First-principles data

Q: What does HSE06 give for K6Pt3GeC17N18 (Cm)?
A: The calculated largest energy gap near the Fermi level is 4.198 eV and the calculated HOMO-LUMO gap is 4.198 eV.

Q: What does optB88-vdW give for Ta<sub>Sn</sub> (site 2 of 2) in SnS<sub>2</sub> (R-3m, rhombohedral) (1 in every 12 substituted) (remark: doubtful: the moment doesn't fit the electron count, so bands are partly filled on this k-mesh)?
A: The calculated largest energy gap near the Fermi level is 0.245 eV and the calculated HOMO-LUMO gap is 0.000 eV.
Experiment gives SnS2 (P-3m1) a band gap of 2.28 eV (single crystal, p-type, halogen-free vapor transport, 5% excess sulfur).

Q: What does DD-RSH-CAM give for Na<sub>2</sub>MgAlF<sub>7</sub> (Imma, orthorhombic)?
A: The calculated largest energy gap near the Fermi level is 14.26 eV and the calculated HOMO-LUMO gap is 14.26 eV.

Q: What does PBEsol give for F<sub>O</sub> (site 1 of 2) in CaZn<sub>2</sub>TeO<sub>6</sub> (R3, rhombohedral) (1 in every 24 substituted) (remark: doubtful)?
A: The calculated largest energy gap near the Fermi level is 1.397 eV.

Q: What does HSE06 give for Zn<sub>Al</sub> (site 1 of 2) in RbAlS<sub>2</sub> (C2, monoclinic) (12.5% Zn substitution)?
A: The calculated largest energy gap near the Fermi level is 3.852 eV, the total spin magnetic moment of the cell is 1 Bohr magnetons and the largest single-site spin moment (m<sub>max</sub>) is 0.149 Bohr magnetons.

Task: estimate the DD-r2SCANH result for RbTlS (R3m, rhombohedral).
Answer: calculated largest energy gap near the Fermi level 2.852 eV and calculated HOMO-LUMO gap 2.852 eV

Task: estimate the GW (G0W0@r2SCAN) result for S<sub>O</sub> (next to 3 Ge) in ordered Ge<sub>0.5</sub>Si<sub>0.5</sub>O<sub>2</sub> (Pmmm, orthorhombic) (1 in every 32 substituted).
Answer: calculated largest energy gap near the Fermi level 5.177 eV and calculated HOMO-LUMO gap 5.177 eV

Q: What does PBEsol give for Rb<sub>Fr</sub> in Fr<sub>2</sub>MoAgBr<sub>6</sub> (Fm-3m, cubic) (1 in every 8 substituted)?
A: The calculated largest energy gap near the Fermi level is 0.371 eV and the calculated HOMO-LUMO gap is 0.371 eV.

Task: estimate the DD-RSH-CAM result for neutral P<sub>Cu</sub> in K<sub>2</sub>CuP (Cmcm, orthorhombic) (cell size N<sub>atoms</sub> = 32).
Answer: calculated largest energy gap near the Fermi level 1.824 eV and calculated HOMO-LUMO gap 1.824 eV

Q: What does PBEsol give for Cl<sub>S</sub> in Lu<sub>2</sub>S<sub>2</sub>Te (Immm, orthorhombic) (1 in every 10 substituted)?
A: The calculated largest energy gap near the Fermi level is 1.269 eV and the calculated HOMO-LUMO gap is 0.000 eV.

Task: estimate the HSE06 result for O<sub>N</sub> (site 2 of 4) in ordered Sc<sub>0.625</sub>Al<sub>0.375</sub>N (P2/m, monoclinic) (1 in every 16 substituted).
Answer: calculated largest energy gap near the Fermi level 1.498 eV and calculated HOMO-LUMO gap 0.000 eV

Task: estimate the HSE06 result for Mg<sub>Si</sub> (site 3 of 4) in ordered Si<sub>0.5</sub>Ge<sub>0.5</sub> (R3, rhombohedral) (1 in every 24 substituted).
Answer: calculated largest energy gap near the Fermi level 0.594 eV and calculated HOMO-LUMO gap 0.000 eV
Experiment gives Si0.5Ge0.5 (alloy, amorphous) an optical gap of 1.45 eV (film, hydrogenated a-Si,Ge:H, about 50 at.% Ge, glow discharge, Tauc plot).